non-crystalline InGaZnO$_{4}$, hydroxyl's O at interstitial H (charge -1; with two electrons trapped on metals) by DFT-r2SCAN (remark: such values missed their lab check; a learned potential made the glass; some sites may ionize in a larger cell; some sites aren't minima in HSE06; most sites include a lasting rearrangement of the glass; most sites are probably less stable than at charge +1) -> site-averaged magnitude of C_Q for ¹⁷O (64 sites) 5.70 MHz, minimum magnitude of the ¹⁷O quadrupolar coupling constant C_Q over 64 sites 3.89 MHz, upper end of the range of ¹⁷O C_Q magnitudes across 64 sites 7.53 MHz, standard deviation (1σ) of the magnitude of the ¹⁷O quadrupolar coupling constant C_Q over 64 sites 0.85 MHz, mean ¹⁷O abs(C_Q), 5 sites bonded to 2 Ga 6.29 MHz